Crystal, Symmetry, Theory, Bulk modulus [GPa]
Sc5Ru, Cmmm, r2SCAN, 72
AgZn2GaSe2S2, Cm, r²SCAN+rVV10, 67
MnFe4B2P, I4/mcm, r2SCAN, 191
KCu2H3P2O8F2, C2/m, r²SCAN+U, 48
Zr2Pd2In, P4/mbm, r2SCAN, 139
CsScW2O8, P-3m1, r²SCAN+rVV10, 34
Mg3ZnS4, Pmn21, r2SCAN, 64
Ta5Ga3, I4/mcm, r2SCAN, 196
MgMnTe2, P-4m2, r²SCAN+rVV10, 40
Y3VO6, Cmc21, r2SCAN, 145
Na2Y2O(BO3)2, P21/c, r2SCAN, 101
LiVO(PO4), Pnma, r²SCAN+U, 110